DFT results

alpha-quartz germanium(IV) oxide (P3121, #152), complex formed by an interstitial H atom and a N-for-O substitution, defect charge +1, electron spin 1/2, point symmetry ~C1 / PBEsol on HSE06 geometries / combined contribution of all germanium atoms to the net spin magnetisation: -0.01 electrons / combined contribution of all hydrogen atoms to the net spin magnetisation: 0.04 electrons / combined contribution of all nitrogen atoms to the net spin magnetisation: 0.73 electrons / combined contribution of all oxygen atoms to the net spin magnetisation: 0.24 electrons
cubic yttrium sesquioxide, complex formed by interstitial O and a Ge-for-Y substitution, q = +2, S = 1/2, 6-fold coordinated Y site with a mean O–Y distance of 2.28 Å, approximate C1 symmetry / PBEsol on HSE06 geometries / combined contribution of all germanium atoms to the net spin magnetisation: 0.00 electrons / combined contribution of all oxygen atoms to the net spin magnetisation: 1.02 electrons / combined contribution of all yttrium atoms to the net spin magnetisation: -0.02 electrons